A freestanding (010) thin film (t = 3 nm) of orthorhombic NiSi (Pnma, No. 62) (18 monolayers, 300 K, transport along [100], projected onto atomic spheres) was studied in r²SCAN, where its percentage of ballistic conductance due to states more than 75% localized within 5 Å of the surface equals 1 %.

Within ωB97M-V//PBE0-D3(BJ), the gas-phase reaction Sc(nPr)3 → ScH(nPr)2 + propene (remark: not checked against measurements) is found to have a ΔrH(298 K) of 105.0 kJ/mol, a ΔG_r at 298 K and 1 bar of 54 kJ/mol, a ΔG_r at 500 K and 1 bar of 17 kJ/mol and a ΔG_r at 700 K and 1 bar of -20 kJ/mol.

Within DD-RSH-CAM, substitutional Pd on the C site in 4H-SiC (site 2b, first coordination shell 4 × Si, average site–Si distance 1.88 Å) is found to have a nearest-neighbour Pd–Si distance, charge state +1 of 2.24 Å, a displacement of Pd from the lattice site in charge state +1 of 0.43 Å, a nearest-neighbour Pd–Si distance, charge state 0 of 2.25 Å, a displacement of Pd from the lattice site in charge state 0 of 0.49 Å, a nearest-neighbour Pd–Si distance, charge state -1 of 2.25 Å and a displacement of Pd from the lattice site in charge state -1 of 0.46 Å.

Si2H6* dissociation to 2 SiH3* on Ru(0001) pre-covered with 5.9 O atoms/nm² (A = 1.02 nm²) was studied in RPBE//rev-vdW-DF2 (remark: an adsorbate has partly split; it may split as it lands), where its forward activation barrier from the adsorbed reactant equals 0.53 eV.

Within r2SCAN+rVV10, a C atom (bonded to 3 F and C; one of 2 alike) of intact adsorbed hexafluoroacetylacetone (enol) on am-Al2O3 with a surface OH concentration of 7.2 per nm² (adsorbed at a surface density of 0.90 × 10¹⁴ per cm²) (remark: one small patch, and a learned potential made the glass; the surface is metastable, as it has a lower form) is found to have a min. C-F bond distance of 1.33 Å, a maximum bond distance r_max(C–F) of 1.35 Å, a bond distance R(C–C) of 1.54 Å and a perpendicular height above the outermost heavy atom of the adsorbate-free substrate of 2.3 Å.

Co-doped polar orthorhombic HfO2 (Pca2₁) with Co on 6.25% of cation sites and charge-compensating vacancies on 3.12% of O sites (stress-free, single Hf30Co2O62 special quasirandom structure, lowest-barrier path found without constraints for polarization reversal in 32 formula units) was studied in HSE06 on r2SCAN+rVV10 geometries, where its computed E_g (at the transition state) equals 4.25 eV.

A foreign Cu atom on the (110) crystal face of cubic Mo (Im-3m, No. 229) (substitutional Cu on a step-edge Mo site of unreconstructed vicinal (5 4 -1), 11.5 Å wide terraces, one Cu every 8.1 Å along the [1-11] step direction) was studied in PBEsol (remark: converged only to about 0.04 eV), where its WF shift vs. the pristine surface equals -0.02 eV.

Within ωB97X-D3(BJ), gaseous BMe(NEtMe) (name: (ethylmethylamido)(methyl)boron) is found to have a B–C interatomic distance (central atom to ligand) of 1.574 Å, an internuclear separation R(B–N) of 1.385 Å and a C–B–N angle of 128 degrees.

the reaction dmap* + CH3OH* → Hdmap* + CH3O* on Ni(111) (Hdmap: 1-dimethylamino-2-propanol, dmap: 1-dimethylamino-2-propoxide) was studied in r2SCAN+rVV10//rev-vdW-DF2 (remark: the same calculation in rev-vdW-DF2 missed its lab check), where its activation barrier from reactants adsorbed at infinite separation equals 0.57 eV.

Si interstitial migration in cubic Ta (Im-3m, No. 229) was studied in PBEsol on r2SCAN geometries (remark: not checked against measurements; activation energies built on it missed their lab check), where its 3D migration barrier equals 0.42 eV.

Within HSE06 on r2SCAN geometries, an H atom (of a hydroxyl; nearest O at 0.985 and 1.91 Å; its O has Zn at 2.12 Å (which has 4 O), In at 2.20 Å (5 O), In at 2.27 Å (4 O)) at interstitial H (charge -1; as a hydroxyl; nearest metals In at 2.5 Å, Zn at 2.7 Å, In at 2.7 Å, In at 2.8 Å and Zn at 3.1 Å) in a-InGaZnO (In:Ga:Zn = 3:1:1) (remark: such values missed their lab check, which had only other elements; a learned potential made the glass; it may ionize in a larger cell; metals trap two of the electrons, and in HSE06 such forms are almost never as stable as charge +1) is found to have a ²H quadrupolar coupling constant (C_Q) of 0.237 MHz and a η_Q of 0.03.

A C atom (bonded to 2 N, and to Si of the surface) of intact adsorbed 1,3-dimethylimidazol-2-ylidene on dried amorphous SiO2, with strained, exposed Si and 1.4 free OH per nm² (coverage 0.69 per nm²) was studied in HSE06 ΔSCF on r2SCAN+rVV10 geometries (remark: its lab check passed, but had no case like this; one small patch, and a learned potential made the glass; the surface is metastable, as it has a lower form), where its C 1s binding energy (referenced to the vacuum level of the adsorbate-free surface, calibrated to one measured line) equals 292.58 eV.

Substitutional Ti on the Ga site paired with a vacancy on the Ga sublattice in β-Ga2O3 (charge 0, spin 1, on the Ga site with 4 O at a mean 1.84 Å and the Ga site with 4 O at a mean 1.84 Å, about C2h symmetry, nucleus: Ti with 6 O at 1.96 to 1.97 Å, part of the defect, 3.71 Å from the atom with the most spin) was studied in HSE06 (remark: transition-metal guests' couplings missed their lab check), where its smallest-magnitude principal value of the ⁴⁷Ti hyperfine tensor equals -0.12 MHz, its principal value of A(⁴⁷Ti) with the second-largest magnitude equals 0.16 MHz, its largest-magnitude principal value of the ⁴⁷Ti hyperfine tensor equals 0.16 MHz and its core spin-polarisation contribution to the ⁴⁷Ti Fermi contact term equals -0.02 MHz.

Within ωB97X-D3(BJ), gaseous AlH2(NH2)⁺ (doublet, cation of: amidodihydridoaluminium) is found to have an Al–H interatomic distance (central atom to ligand) of 1.556 Å, an internuclear separation R(Al–N) of 1.959 Å, an angle H-Al-H of 145 degrees and a H–Al–N angle of 108 degrees.

the gas-phase reaction Hf(NMe2)3(NEt2) → Hf(NHEt)(NMe2)3 + C2H4 was studied in ωB97M(2)//PBE0-D3(BJ) (remark: not checked against measurements), where its ΔrH(298 K) equals 85.3 kJ/mol.

the gas-phase reaction Ru(Me-amd)2(CO)2 + H2 → RuH(Me-amd)(CO)2 + HMe-amd (Me-amd: N,N'-dimethylacetamidinato) was studied in transition-state theory on r2SCAN-D4//PBE0-D3(BJ) (remark: not checked against measurements; oxidative addition wasn't searched), where its log10(k′/s⁻¹), with k′ the pseudo-first-order rate constant at 100 Pa co-reactant and 200 °C equals -6.0, its log10(k′/s⁻¹), with k′ the pseudo-first-order rate constant at 100 Pa co-reactant and 300 °C equals -4.2 and its log10(k′/s⁻¹), with k′ the pseudo-first-order rate constant at 100 Pa co-reactant and 400 °C equals -2.8.